Computed values

formula & symmetry & case & functional & remark & isotropic ¹¹⁹Sn hyperfine coupling a [MHz] & axial ¹¹⁹Sn hyperfine coupling b (A∥ = a + 2b) [MHz] \\
\hline
rutile tin dioxide & P4$_2$/mnm & Os-on-Sn substitution, charge +3, spin 1/2, about D2h symmetry, nucleus: Sn with 6 O at 2.03 to 2.23 Å, 3.8 Å from the atom with the most spin, mean of 4 alike & HSE & the isotropic part lacks core polarization & -14.2 & -3.50 \\